Formula, Space group, Method, Result
Na₂CuAuTe₂, P-6m2, r2SCAN+rVV10, states at the Fermi level per eV per atom of its element (Cu 3d) 0.001; states at the Fermi level per eV per atom of its element (Au 5d) 0.015; states at the Fermi level per eV per atom of its element (Te 5s) 0.00; states at the Fermi level per eV per atom of its element (Te 5p) 0.020
Mg₂Au₄AlSn, R-3m, r2SCAN meta-GGA, absorption of a small sphere in water (400 to 700 nm) 9.4 μm²/μm³; absorption of a small sphere in water (700 to 1350 nm) 2.2 μm²/μm³
BaMgAgGa₂, Imm2, r2SCAN meta-GGA, mean Bader basin volume (Ba) 27.5 Å³; mean Bader basin volume (Mg) 8.3 Å³; mean Bader basin volume (Ag) 30.5 Å³; mean Bader basin volume (Ga) 27.2 Å³
NaAc(CO₃)₂, Pmc2₁, r2SCAN meta-GGA, computed band gap 5.47 eV
Sr₃Pd₂Ga₉, Immm, r2SCAN meta-GGA, interband ε2 (0.5 eV) 61; interband ε2 (0.75 eV) 51; interband ε2 (1 eV) 44; interband ε2 (1.25 eV) 36; interband ε2 (1.5 eV) 33; interband ε2 (2 eV) 21
HfVIrAl, F-43m, r2SCAN meta-GGA, formation energy -0.84 eV per atom
ZnCo(PO₄)(OH), P-1, HSE06 hybrid DFT, sizes of the largest moments within atomic spheres (Co) 2.65 μB
LaPoCl, P4/nmm, r2SCAN+rVV10, formation energy -2.19 eV per atom